DFT results

According to r²SCAN, the (011) Cs₂P₃ surface (Fmmm, orthorhombic) has a surface formation energy of 0.21 J/m^2.
According to r²SCAN, the (001) surface of CeRh2B2C (I4/mmm) has a surface formation energy of 1.91 J/m^2.
According to r2SCAN+rVV10, the (01-1) surface of P4O7Se (P-1) has a surface formation energy of 0.12 J/m^2.
According to r2SCAN+rVV10, the (100) surface of Ag3BiTe4 (C2/m) has a surface formation energy of 0.47 J/m^2.
At the r²SCAN level, the (312̄) Fe₃Pd₈ surface (C2/m, monoclinic) shows a surface formation energy of 1.59 J/m^2.
At the r²SCAN level, the (210) surface of Sc2FeRu2Rh3B2 (Pbam) shows a surface formation energy of 2.44 J/m^2.
According to r²SCAN, the (011) AgAsSe surface (Pnma, orthorhombic) has a surface formation energy of 0.31 J/m^2.
At the r²SCAN level, the (011̄2) Y₃ZnIn₂ surface (P3̄m1, trigonal) shows a surface formation energy of 1.09 J/m^2.
At the GGA-PBEsol level, the (110) Ti₂Cu₃ surface (P4/nmm, tetragonal) shows a surface formation energy of 1.96 J/m^2.
According to r2SCAN+rVV10, the (011) In₂AlSb₃ surface (Imm2, orthorhombic) has a surface formation energy of 0.70 J/m^2.
According to r²SCAN, the (021) Ba₃MoN₄ surface (Pbca, orthorhombic) has a surface formation energy of 0.57 J/m^2.
According to r²SCAN, the (001) NaYMgWO₆ surface (P2₁, monoclinic) has a surface formation energy of 0.90 J/m^2.
At the r²SCAN level, the (101̄2) WRu₇ surface (P6̄m2, hexagonal) shows a surface formation energy of 3.22 J/m^2.
According to r²SCAN, the (001) surface of Pd5Au7 (C2/m) has a surface formation energy of 1.10 J/m^2.
According to r2SCAN+rVV10, the (103) surface of CaHgZn2Te4 (I-42m) has a surface formation energy of 0.37 J/m^2.
According to r2SCAN+rVV10, the (112̄6) In₂TeS₂ surface (R3m, rhombohedral) has a surface formation energy of 0.45 J/m^2.
At the r2SCAN+rVV10 level, the (101) tetragonal Na₃PS₄ surface (P4̄2₁c, tetragonal) (a different cut) (remark: may be polar) shows a surface formation energy of 0.69 J/m^2.
According to r2SCAN+rVV10, the (130) surface of BaCaMgP2 (Cmc21) has a surface formation energy of 0.87 J/m^2.
According to r²SCAN, the (103) surface of YMn2Ge2 (I4/mmm) has a surface formation energy of 1.01 J/m^2.
At the r²SCAN level, the (011̄2) Ca₃CoRhO₆ surface (R3̄c, rhombohedral) shows a surface formation energy of 1.14 J/m^2.
According to r2SCAN+rVV10, the (303̄2) BI₃ surface (P6₃/m, hexagonal) has a surface formation energy of 0.13 J/m^2.
At the r²SCAN level, the (11-23) surface of Ni4TiGeO8 (R3m) (remark: may be polar) shows a surface formation energy of 1.24 J/m^2.
According to r²SCAN, the (311) cubic Laves phase LaOs₂ surface has a surface formation energy of 1.57 J/m^2.
According to r²SCAN, the (010) LiLaNi surface (Cmcm, orthorhombic) (spin-restricted) has a surface formation energy of 0.49 J/m^2.